DFT results

tetragonal BaPuF₅ (No. 123) by r2SCAN+U => cell volume per atom 15.1 Å³ per atom
Sc5Si2S2 (Cmce) by r2SCAN meta-GGA => cell volume per atom 18.1 Å³ per atom
L12 ZrPt₃ (No. 221) by r2SCAN meta-GGA => Bader partial charge averaged over Zr sites 1.97 e, Bader partial charge averaged over Pt sites -0.66 e
trigonal In₂Se₃ (No. 164) by r2SCAN+rVV10 => In-site Vzz 7.71 ×10²¹ V/m², η of the EFG at In 0.00, abs(CQ) for In 144 MHz, highest nuclear quadrupole resonance frequency of indium 24.0 MHz